compound	symmetry	theory	incompressibility [GPa]
trigonal H<sub>2</sub>SeTh<sub>2</sub>	P-3m1	r2SCAN	98